Simulation summary

a-InGaZnO4 obtained at a quenching rate of 3 K ps⁻¹, Ga atom (bonded to 4 O; 3.83 Å from the defect) at an O vacancy with one H 2.9 Å away (charge -1; as H on metal; the missing O was bonded to 3 In; the metals nearest to the vacant site are In at 1.9 Å, In at 1.9 Å, In at 2.0 Å, Zn at 2.9 Å and Ga at 3.5 Å) / r²SCAN (remark: such values missed their lab check; a learned potential made the glass; metals trap two of the electrons, and in HSE06 such forms are almost never as stable as charge +1; includes a lasting rearrangement of the glass) / ⁷¹Ga quadrupole coupling constant (C_Q) -17.7 MHz / asymmetry parameter of the nuclear quadrupole interaction 0.76
amorphous In-Ga-Zn-O (In:Ga:Zn = 3:1:2), Ga atom (bonded to 4 O; 2.79 Å from the defect) at interstitial H (charge +1; as a hydroxyl; nearest metals Zn at 2.4 Å, In at 2.5 Å, Zn at 2.7 Å, In at 2.8 Å and Ga at 2.8 Å) / LAK on r²SCAN geometries (remark: such values missed their lab check; a learned potential made the glass) / ⁷¹Ga quadrupole coupling constant (C_Q) 12.5 MHz